Compound	Symmetry	Functional	Remark	B/G ratio	P-wave velocity V<sub>P</sub> [km/s]	Speed of sound (transverse waves) [km/s]	Mean sound velocity v<sub>m</sub> [km/s]	Debye temperature [K]	Amorphous limit of the lattice thermal conductivity [W/m·K]
Y<sub>4</sub>Co<sub>7</sub>Si<sub>6</sub>	Im-3m	r²SCAN	metallic, and in good metals electrons carry most of the heat	1.39	6.27	3.80	4.20	506	1.3
BaCuSiTe<sub>3</sub>	Pc	r2SCAN+rVV10	-	1.87	2.93	1.64	1.82	173	0.35